Calculated properties

At the B2GP-PLYP-D3(BJ)//ωB97X-D3(BJ) level, gaseous BrF4 (name: bromine tetrafluoride) (remark: not checked against measurements) shows a vertical ionization energy of 12.34 eV, an adiabatic ionization energy of 10.90 eV, an EA_vert of 4.04 eV, an adiabatic electron affinity of 5.45 eV and an anion vertical detachment energy of 5.82 eV.
According to ωB97M-V//ωB97X-D3(BJ), gaseous ZnEt(NHtBu) (name: (tert-butylamido)(ethyl)zinc) (remark: not checked against measurements) has a vertical ionization energy of 7.81 eV and an adiabatic ionization energy of 7.59 eV.
According to r2SCAN-D4//ωB97X-D3(BJ), gaseous BH2(OH2) (name: aquadihydridoboron) (remark: not checked against measurements; the neutral has a lower form) has a vertical ionization energy of 6.88 eV, an adiabatic ionization energy of 5.83 eV and an adiabatic electron affinity (anion is a weakly bound complex of fragments) of 3.39 eV.
According to B2GP-PLYP-D3(BJ)//ωB97X-D3(BJ), gaseous BMe2(O2CH) (name: (formato)dimethylborane) (remark: not checked against measurements) has a vertical ionization energy of 11.05 eV and an adiabatic ionization energy of 9.86 eV.
According to B2GP-PLYP-D3(BJ)//ωB97X-D3(BJ), gaseous GaBr3(SMe2) (name: tribromo(dimethyl sulfide)gallium) (remark: not checked against measurements) has a vertical ionization energy of 10.04 eV, an adiabatic ionization energy of 9.28 eV, an adiabatic electron affinity (anion is a weakly bound complex of fragments) of 1.06 eV and a vertical detachment energy of the anion (weakly bound fragments) of 3.32 eV.
According to PBE0-D3(BJ)//ωB97X-D3(BJ), gaseous HfCl3I (name: trichloroiodohafnium) (remark: not checked against measurements) has a vertical ionization energy of 10.12 eV, an adiabatic ionization energy of 9.83 eV and an adiabatic electron affinity of 1.26 eV.
At the ωB97M-V//ωB97X-D3(BJ) level, gaseous As(SiH3)2 (name: bis(silyl)arsenic) (remark: not checked against measurements) shows a vertical ionization energy of 8.75 eV, an IE_ad (rearranged cation structure) of 7.90 eV, an EA_vert of 1.92 eV, an adiabatic electron affinity of 2.15 eV and an anion vertical detachment energy of 2.35 eV.
According to ωB97M-V//ωB97X-D3(BJ), gaseous Mo(CO)5 (name: pentacarbonylmolybdenum) (remark: far from the other functionals) has a vertical ionization energy of 8.20 eV and an adiabatic ionization energy of 7.85 eV.
According to CCSD(T)//ωB97X-D3(BJ), gaseous AsOCl2 (name: dichlorooxoarsenic) (remark: not checked against measurements) has a vertical ionization energy of 10.54 eV, an adiabatic ionization energy of 9.41 eV, an EA_vert of 3.66 eV, an adiabatic electron affinity of 4.27 eV and an anion vertical detachment energy of 4.68 eV.
According to ωB97M-V//ωB97X-D3(BJ), gaseous Ga(CH2tBu)Cl2 (name: dichloro(neopentyl)gallium) has a vertical ionization energy of 10.34 eV.
According to CCSD(T)//ωB97X-D3(BJ), gaseous WF3Cl2 (name: dichlorotrifluorotungsten) (remark: not checked against measurements) has a vertical ionization energy of 9.17 eV, an adiabatic ionization energy of 8.79 eV, an EA_vert of 2.29 eV, an adiabatic electron affinity of 3.04 eV and an anion vertical detachment energy of 3.50 eV.
According to ωB97M-V//ωB97X-D3(BJ), gaseous B(NH2)2 (name: diamidoboron) (remark: not checked against measurements) has a vertical ionization energy of 7.61 eV, an adiabatic ionization energy of 5.65 eV, an adiabatic electron affinity of 0.06 eV and an anion vertical detachment energy of 0.25 eV.
According to CCSD(T)//ωB97X-D3(BJ), gaseous GeMe (name: methylgermanium) (remark: not checked against measurements) has a vertical ionization energy of 7.08 eV, an adiabatic ionization energy of 7.01 eV, an EA_vert of 0.77 eV, an adiabatic electron affinity of 0.83 eV and an anion vertical detachment energy of 0.88 eV.
At the r2SCAN-D4//ωB97X-D3(BJ) level, gaseous PdH2 (name: palladium dihydride) (remark: not checked against measurements; a species has a lower, rearranged form) shows a vertical ionization energy of 9.22 eV, an IE_ad (rearranged cation structure) of 7.16 eV, an EA_vert of 2.15 eV and an adiabatic electron affinity of 2.08 eV.
At the ωB97M-V//ωB97X-D3(BJ) level, gaseous ZrCl(NH2)3 (name: triamidochlorozirconium) (remark: not checked against measurements) shows a vertical ionization energy of 9.64 eV and an adiabatic ionization energy of 8.68 eV.
At the ωB97M-V//ωB97X-D3(BJ) level, gaseous SiH2(OH2) (name: aquadihydridosilicon) (remark: not checked against measurements) shows a vertical ionization energy of 8.11 eV, an adiabatic ionization energy of 7.39 eV, an adiabatic electron affinity (anion is a weakly bound complex of fragments) of 0.82 eV and a vertical detachment energy of the anion (weakly bound fragments) of 1.42 eV.
According to B2GP-PLYP-D3(BJ)//ωB97X-D3(BJ), gaseous CaCl (name: calcium monochloride) (remark: not checked against measurements) has a vertical ionization energy of 6.08 eV, an adiabatic ionization energy of 6.04 eV, an EA_vert of 1.09 eV, an adiabatic electron affinity of 1.16 eV and an anion vertical detachment energy of 1.17 eV.
According to r2SCAN-D4//ωB97X-D3(BJ), gaseous HfCl(OH)3 (name: chlorotrihydroxohafnium) (remark: not checked against measurements) has a vertical ionization energy of 10.36 eV and an adiabatic ionization energy of 10.34 eV.
At the PBE0-D3(BJ)//ωB97X-D3(BJ) level, gaseous CF2 (name: difluorocarbene) shows a vertical ionization energy of 12.01 eV and an adiabatic ionization energy of 11.13 eV.
According to ωB97M-V//ωB97X-D3(BJ), gaseous Ir(MeCp)(C4H6) (name: (butadiene)(methylcyclopentadienyl)iridium) (remark: not checked against measurements) has a vertical ionization energy of 7.21 eV and an adiabatic ionization energy of 6.73 eV.
At the PBE0-D3(BJ)//ωB97X-D3(BJ) level, gaseous W(CO)4(SMe2) (name: tetracarbonyl(dimethyl sulfide)tungsten) (remark: not checked against measurements) shows a vertical ionization energy of 7.49 eV, an adiabatic ionization energy of 7.24 eV, an EA_vert of 1.27 eV, an adiabatic electron affinity of 1.48 eV and an anion vertical detachment energy of 1.78 eV.
At the r2SCAN-D4//ωB97X-D3(BJ) level, gaseous Ta(NEt2)3 (name: tris(diethylamido)tantalum) (remark: not checked against measurements) shows a vertical ionization energy of 4.61 eV and an adiabatic ionization energy of 4.42 eV.
According to ωB97M-V//ωB97X-D3(BJ), gaseous Si(OMe)3 (name: trimethoxosilicon) (remark: not checked against measurements) has a vertical ionization energy of 7.52 eV, an adiabatic ionization energy of 5.95 eV, an EA_vert of 0.58 eV, an adiabatic electron affinity of 1.53 eV and an anion vertical detachment energy of 2.36 eV.
At the r2SCAN-D4//ωB97X-D3(BJ) level, gaseous MoCp2Br (name: bromobis(cyclopentadienyl)molybdenum) (remark: not checked against measurements) shows a vertical ionization energy of 6.23 eV, an EA_vert of 0.74 eV, an adiabatic electron affinity of 1.12 eV and an anion vertical detachment energy of 1.36 eV.
At the PBE0-D3(BJ)//ωB97X-D3(BJ) level, gaseous CHFCl (name: chlorofluoromethyl radical) (remark: not checked against measurements) shows a vertical ionization energy of 9.34 eV, an EA_vert of -0.08 eV and an anion vertical detachment energy of 2.15 eV.
At the B2GP-PLYP-D3(BJ)//ωB97X-D3(BJ) level, gaseous TaH2F2 (name: difluorodihydridotantalum) (remark: not checked against measurements) shows a vertical ionization energy of 8.32 eV, an adiabatic ionization energy of 8.02 eV and an EA_vert of 0.23 eV.
At the CCSD(T)//ωB97X-D3(BJ) level, gaseous SOCl2 (name: thionyl chloride) (remark: not checked against measurements) shows a vertical ionization energy of 11.18 eV, an adiabatic ionization energy of 10.77 eV, an EA_vert of 0.44 eV and an anion vertical detachment energy of 4.36 eV.
At the r2SCAN-D4//ωB97X-D3(BJ) level, gaseous TiCl2(OH)2 (name: dichlorodihydroxotitanium) (remark: not checked against measurements) shows a vertical ionization energy of 10.75 eV, an adiabatic ionization energy of 10.38 eV, an EA_vert of 0.74 eV, an adiabatic electron affinity of 1.44 eV and an anion vertical detachment energy of 1.97 eV.
According to PBE0-D3(BJ)//ωB97X-D3(BJ), gaseous CHClI (name: chloroiodomethyl radical) (remark: not checked against measurements) has a vertical ionization energy of 8.19 eV, an EA_vert of 0.55 eV, an adiabatic electron affinity of 1.51 eV and an anion vertical detachment energy of 2.50 eV.
According to PBE0-D3(BJ)//ωB97X-D3(BJ), gaseous Zr(SMe)4 (name: tetrakis(methanethiolato)zirconium) (remark: not checked against measurements) has a vertical ionization energy of 8.39 eV, an adiabatic ionization energy of 7.88 eV, an EA_vert of 0.75 eV, an adiabatic electron affinity of 1.28 eV and an anion vertical detachment energy of 1.52 eV.
According to CCSD(T)//ωB97X-D3(BJ), gaseous MoO2Br2 (name: dibromodioxomolybdenum) (remark: not checked against measurements) has a vertical ionization energy of 11.17 eV, an adiabatic ionization energy of 11.03 eV, an EA_vert of 2.00 eV, an adiabatic electron affinity of 2.68 eV and an anion vertical detachment energy of 2.99 eV.
At the r2SCAN-D4//ωB97X-D3(BJ) level, gaseous Hf(MeCp)Me(OMe) (name: methoxo(methyl)(methylcyclopentadienyl)hafnium) (remark: not checked against measurements) shows a vertical ionization energy of 5.98 eV, an adiabatic ionization energy of 5.77 eV and an EA_vert of 0.05 eV.